Calculations on orthorhombic Y4ZnSi3 [Pmm2] with r²SCAN (remark: the magnetic order is undecided) yield a net magnetic moment μ of 0.1 μB/atom. Calculations on orthorhombic Sc2SeS2 [Immm] with HSE06 yield a computed minimum direct energy gap of 2.59 eV, a volumetric mass density of 3.39 g/cm3 and an E_compound − E_competing phases of 17 meV per atom. With r2SCAN0, we obtain for PKU-5 (Al4B6O15) a volume of 10 Å³/atom. With r2SCAN+U+rVV10, we obtain for monoclinic Tl2CuAsO4 [P21] a volumetric mass density of 7.75 g/cm3 and an E_compound − E_competing phases of 14 meV per atom.